Computed values

| Crystal | Space group | System | Theory | Remark | Result |
|---|---|---|---|---|---|
| monoclinic HfO2 | P21/c | vacancy of Hf next to a vacancy of O, on the O site with 3 Hf neighbours at a mean 2.08 Å, net spin 2 μB at charge +2 and 1 μB at charge +1 | HISS | the host also self-traps holes; such barriers missed their lab check, and real ones can be far lower | classical hole capture barrier at charge +1 from the configuration coordinate diagram 0.02 eV; Marcus barrier for hole capture in charge state +1 0.02 eV |
| β-Ga2O3 | C2/m | F on O's site next to a vacancy of Ga, on the Ga site with 4 O neighbours at a mean 1.84 Å and the O site with 3 Ga neighbours at a mean 1.91 Å, net spin 3 μB at charge +1 and 2 μB at charge 0, in a metastable form at charge 0 | DFT-r2SCAN | the spin is unsure; the host also self-traps holes; from an extrapolated curve; such barriers missed their lab check, and real ones can be far lower | classical hole capture barrier at charge 0 from the configuration coordinate diagram 0.10 eV; Marcus barrier for hole capture in charge state 0 0.10 eV |
| 4H-silicon carbide | #186 | vacancy–scandium defect pair (Vac_C–Sc_Si), hk pair with h on the C sublattice and k on the Si sublattice, net magnetic moment 1 μB when the charge is 0 and 0 μB when it is -1 | DFT-r2SCAN | the spin is unsure; from an extrapolated curve; such barriers missed their lab check, and real ones can be far lower | classical electron trapping barrier from configuration-coordinate potential energy curves, defect charge 0 before capture 0.23 eV; classical hole capture barrier at charge -1 from the configuration coordinate diagram 1.12 eV |